Compound & Space group & Functional & Result \\
\hline
MgRbScSe₃ & #11 & r2SCAN+rVV10 & shortest Mg–Se bond length 2.49 Å; shortest Sc–Se bond length 2.62 Å; shortest Rb–Se bond length 3.40 Å \\
Mg₃Pd₂Rh & #123 & DFT-r2SCAN & zz component of the Rh electric-field-gradient tensor in its principal axis system 2.37 ×10²¹ V/m²; EFG asymmetry parameter η at the Rh site 0.00; zz component of the Pd electric-field-gradient tensor in its principal axis system -2.73 ×10²¹ V/m²; EFG asymmetry parameter η at the Pd site 0.00; magnitude of the Pd quadrupole coupling constant 43.5 MHz; frequency of the uppermost Pd NQR line 13.1 MHz \\
C-type GaO₉P₃ & - & DFT-HSE06 & calculated E_g^dir 7.29 eV; calculated fundamental gap including spin–orbit effects 7.29 eV \\
Nb₂S₁₀Si & #18 & r2SCAN+rVV10 & magnetization M 0.00 Bohr magnetons per atom \\